Simulation summary

[LAK on r²SCAN geometries] amorphous In-Zn oxide (In:Zn = 1:3), O atom (bonded to 2 In and 2 Zn; 2.86 Å from the defect) at an O vacancy holding one H (charge -1; as H on metal; the missing O was bonded to 2 In and 2 Zn; nearest metals Zn at 1.9 Å, In at 1.9 Å, Zn at 2.1 Å, In at 2.4 Å and Zn at 2.7 Å) (remark: such values missed their lab check; a learned potential made the glass; it may ionize in a larger cell; metals trap two of the electrons, and in HSE06 such forms are almost never as stable as charge +1): NQCC C_Q for ¹⁷O = 2.04 MHz
[LAK on r²SCAN geometries] amorphous In-Ga-Zn oxide (In:Ga:Zn = 1:1:4), O atom (bonded to 1 Ga and 2 Zn; 3.07 Å from the defect) at interstitial H (charge +1; as a hydroxyl; nearest metals Zn at 2.4 Å, Zn at 2.4 Å, Zn at 2.4 Å, Zn at 2.6 Å and In at 2.7 Å) (remark: such values missed their lab check; a learned potential made the glass; includes a lasting rearrangement of the glass): NQCC C_Q for ¹⁷O = 4.61 MHz
[LAK on r²SCAN geometries] non-crystalline In2O3, O atom (bonded to 3 In at 2.04 to 2.18 Å), defect-free, quenched sample 7 (remark: such values missed their lab check; a learned potential made the glass): NQCC C_Q for ¹⁷O = 4.02 MHz
[LAK on r²SCAN geometries] amorphous In-Zn mixed oxide with a molar In-to-Zn ratio of 1:1, O atom (bonded to 2 In and 1 Zn at 1.98 to 2.06 Å), defect-free, quenched sample 7 (remark: such values missed their lab check; a learned potential made the glass): NQCC C_Q for ¹⁷O = 5.08 MHz
[LAK on r²SCAN geometries] amorphous In-Zn mixed oxide with a molar In-to-Zn ratio of 5:1, O atom (bonded to 3 In and 1 Zn; 3.58 Å from the defect) at an O vacancy (charge +2; the missing O was bonded to 3 In; nearest metals In at 1.9 Å, In at 2.1 Å, In at 3.0 Å, In at 3.6 Å and In at 3.7 Å) (remark: such values missed their lab check; a learned potential made the glass; includes a lasting rearrangement of the glass): NQCC C_Q for ¹⁷O = -2.71 MHz
[LAK on r²SCAN geometries] amorphous mixed oxide of indium, gallium and zinc in the atomic proportions 1:4:1, O atom (bonded to 3 Ga at 1.83 to 2.26 Å), defect-free, quenched sample 8 (remark: such values missed their lab check; a learned potential made the glass): NQCC C_Q for ¹⁷O = 6.38 MHz
[r2SCAN] amorphous In-Zn mixed oxide with a molar In-to-Zn ratio of 1:2, O atom (bonded to 2 In and 2 Zn; 3.57 Å from the defect) at an O vacancy with one H 2.4 Å away (charge -1; as H on metal; the missing O was bonded to 2 In and 2 Zn; the metals nearest to the vacant site are In at 1.8 Å, Zn at 2.2 Å, In at 2.4 Å, Zn at 2.4 Å and Zn at 3.5 Å) (remark: such values missed their lab check; a learned potential made the glass; it may ionize in a larger cell; metals trap two of the electrons, and in HSE06 such forms are almost never as stable as charge +1): NQCC C_Q for ¹⁷O = -1.28 MHz, η (EFG) = 0.24
[HSE06 on r²SCAN geometries] non-crystalline Ga2O3, O atom (bonded to 3 Ga; 2.64 Å from the defect) at an O vacancy holding one H (charge -1; as H on metal; the missing O was bonded to 3 Ga; nearest metals Ga at 1.5 Å, Ga at 1.7 Å, Ga at 2.0 Å, Ga at 3.1 Å and Ga at 3.3 Å) (remark: such values missed their lab check; a learned potential made the glass; metals trap two of the electrons): NQCC C_Q for ¹⁷O = 4.79 MHz
[r2SCAN] amorphous In-Ga mixed oxide with a molar In-to-Ga ratio of 1:5, O atom (bonded to 3 Ga; 3.00 Å from the defect) at interstitial H (charge -1; as a hydroxyl; nearest metals Ga at 2.6 Å, In at 2.7 Å, Ga at 2.8 Å, Ga at 2.9 Å and Ga at 3.2 Å) (remark: such values missed their lab check; a learned potential made the glass; metals trap two of the electrons, and in HSE06 such forms are almost never as stable as charge +1; includes a lasting rearrangement of the glass): NQCC C_Q for ¹⁷O = 4.79 MHz, η (EFG) = 0.82
[r2SCAN] amorphous InGaZnO4 quenched at 3 K/ps, O atom (bonded to 3 In and 1 Zn; 3.77 Å from the defect) at an O vacancy with one H 4.4 Å away (charge +1; as H on metal; the missing O was bonded to 2 Ga and 1 Zn; the metals nearest to the vacant site are Ga at 1.8 Å, Ga at 2.0 Å, Zn at 2.7 Å, Zn at 2.9 Å and Zn at 3.2 Å) (remark: such values missed their lab check; a learned potential made the glass; the sign means little, as η is near 1): NQCC C_Q for ¹⁷O = 2.30 MHz, η (EFG) = 0.94
[r2SCAN] amorphous Ga-Zn mixed oxide with a molar Ga-to-Zn ratio of 5:1, O atom (bonded to 3 Ga; 3.01 Å from the defect) at interstitial H (charge +1; as a hydroxyl; nearest metals Ga at 2.4 Å, Ga at 2.4 Å, Ga at 2.8 Å, Ga at 3.0 Å and Ga at 3.1 Å) (remark: such values missed their lab check; a learned potential made the glass): NQCC C_Q for ¹⁷O = 4.58 MHz, η (EFG) = 0.34
[LAK on r²SCAN geometries] amorphous mixed oxide of indium, gallium and zinc in the atomic proportions 3:1:1, O atom (bonded to 2 In and 1 Zn at 1.89 to 2.09 Å), defect-free, quenched sample 8 (remark: such values missed their lab check; a learned potential made the glass): NQCC C_Q for ¹⁷O = 4.26 MHz
[HSE06 on r²SCAN geometries] amorphous In-Zn oxide (In:Zn = 2:1), O atom (bonded to 4 In and 1 Zn; 3.71 Å from the defect) at interstitial H (charge -1; as a hydroxyl; nearest metals In at 2.6 Å, In at 2.8 Å, In at 2.8 Å, In at 2.8 Å and In at 3.2 Å) (remark: such values missed their lab check; a learned potential made the glass; it may ionize in a larger cell; metals trap two of the electrons, and in HSE06 such forms are almost never as stable as charge +1; includes a lasting rearrangement of the glass): NQCC C_Q for ¹⁷O = 1.82 MHz
[HSE06 on r²SCAN geometries] amorphous mixed oxide of indium, gallium and zinc in the atomic proportions 5:1:3, O atom (bonded to 2 In and 2 Zn; 2.71 Å from the defect) at an O vacancy holding two H (charge +2; as one H on metal and a hydroxyl; the missing O was bonded to 2 In, 1 Ga and 1 Zn; nearest metals In at 2.2 Å, Zn at 2.2 Å, In at 2.3 Å, Ga at 2.3 Å and In at 3.4 Å) (remark: such values missed their lab check; a learned potential made the glass): NQCC C_Q for ¹⁷O = -2.73 MHz
[LAK on r²SCAN geometries] amorphous mixed oxide of indium, gallium and zinc in the atomic proportions 4:1:1, O atom (bonded to 2 In and 1 Zn; to 3 In and 1 Zn without the defect; 1.77 Å from the defect) at interstitial H (charge +1; as a hydroxyl; nearest metals Ga at 2.7 Å, In at 2.7 Å, In at 2.8 Å, In at 2.9 Å and In at 3.0 Å) (remark: such values missed their lab check; a learned potential made the glass; includes a lasting rearrangement of the glass): NQCC C_Q for ¹⁷O = 2.93 MHz
[r2SCAN] amorphous mixed oxide of indium, gallium and zinc in the atomic proportions 1:1:2, O atom (bonded to 1 In, 1 Ga and 1 Zn; 3.34 Å from the defect) at an O vacancy (charge 0; the missing O was bonded to 2 In, 1 Ga and 1 Zn; nearest metals Ga at 1.6 Å, In at 1.9 Å, Zn at 2.3 Å, In at 2.7 Å and Ga at 3.0 Å) (remark: such values missed their lab check; a learned potential made the glass; includes a lasting rearrangement of the glass): NQCC C_Q for ¹⁷O = 5.60 MHz, η (EFG) = 0.27
[r²SCAN with semicore states] amorphous In-Ga mixed oxide with a molar In-to-Ga ratio of 2:1, O atom (bonded to 3 In and 1 Ga at 2.04 to 2.25 Å), defect-free, quenched sample 3 (remark: such values missed their lab check; a learned potential made the glass; the sign means little, as η is near 1): NQCC C_Q for ¹⁷O = 2.07 MHz
[HSE06 on r²SCAN geometries] amorphous In-Ga mixed oxide with a molar In-to-Ga ratio of 1:2, O atom (bonded to 3 Ga; 3.45 Å from the defect) at an O vacancy (charge 0; the missing O was bonded to 3 In and 1 Ga; nearest metals Ga at 1.8 Å, In at 2.0 Å, In at 2.0 Å, In at 2.8 Å and In at 3.6 Å) (remark: such values missed their lab check; a learned potential made the glass): NQCC C_Q for ¹⁷O = 4.91 MHz
[r2SCAN] amorphous Ga-Zn mixed oxide with a molar Ga-to-Zn ratio of 1:1, O atom (bonded to 1 Ga and 3 Zn; 2.65 Å from the defect) at an O vacancy (charge +2; the missing O was bonded to 1 Ga and 3 Zn; nearest metals Ga at 2.2 Å, Zn at 2.7 Å, Zn at 2.8 Å, Zn at 2.8 Å and Zn at 3.1 Å) (remark: such values missed their lab check; a learned potential made the glass; includes a lasting rearrangement of the glass): NQCC C_Q for ¹⁷O = -2.98 MHz, η (EFG) = 0.62
[r2SCAN] amorphous In-Ga-Zn oxide (In:Ga:Zn = 5:1:6), O atom (bonded to 4 In; 3.20 Å from the defect) at an O vacancy with one H 2.1 Å away (charge -1; as H on metal; the missing O was bonded to 2 In and 2 Zn; the metals nearest to the vacant site are In at 1.4 Å, Zn at 2.2 Å, Zn at 2.6 Å, Zn at 2.7 Å and In at 2.7 Å) (remark: such values missed their lab check; a learned potential made the glass; the structure isn't a minimum in HSE06; it may ionize in a larger cell; metals trap two of the electrons, and in HSE06 such forms are almost never as stable as charge +1): NQCC C_Q for ¹⁷O = 4.21 MHz, η (EFG) = 0.65
[r2SCAN] amorphous Ga-Zn mixed oxide with a molar Ga-to-Zn ratio of 2:1, O atom (bonded to 2 Ga and 2 Zn; 3.68 Å from the defect) at interstitial H (charge -1; as a hydroxyl; nearest metals Ga at 2.3 Å, Zn at 2.4 Å, Ga at 2.5 Å, Ga at 2.5 Å and Zn at 2.7 Å) (remark: such values missed their lab check; a learned potential made the glass; metals trap two of the electrons; includes a lasting rearrangement of the glass): NQCC C_Q for ¹⁷O = 2.96 MHz, η (EFG) = 0.71
[r²SCAN with semicore states] amorphous In-Ga-Zn oxide (In:Ga:Zn = 2:3:1), O atom (bonded to 2 In and 1 Ga at 1.84 to 2.10 Å), defect-free, quenched sample 7 (remark: such values missed their lab check; a learned potential made the glass): NQCC C_Q for ¹⁷O = 3.97 MHz
[LAK on r²SCAN geometries] amorphous mixed oxide of indium, gallium and zinc in the atomic proportions 2:1:3, O atom (bonded to 1 In and 2 Ga; 3.01 Å from the defect) at interstitial H (charge +1; as a hydroxyl; nearest metals Zn at 2.6 Å, Ga at 2.8 Å, In at 2.8 Å, In at 2.8 Å and Ga at 2.9 Å) (remark: such values missed their lab check; a learned potential made the glass; includes a lasting rearrangement of the glass): NQCC C_Q for ¹⁷O = 4.04 MHz
[LAK on r²SCAN geometries] amorphous In-Zn mixed oxide with a molar In-to-Zn ratio of 1:5, O atom (bonded to 4 Zn; 3.10 Å from the defect) at an O vacancy holding two H (charge +2; as one H on metal and a hydroxyl; the missing O was bonded to 4 Zn; nearest metals Zn at 1.7 Å, Zn at 2.0 Å, Zn at 2.2 Å, Zn at 2.6 Å and In at 3.1 Å) (remark: such values missed their lab check; a learned potential made the glass; includes a lasting rearrangement of the glass): NQCC C_Q for ¹⁷O = 3.05 MHz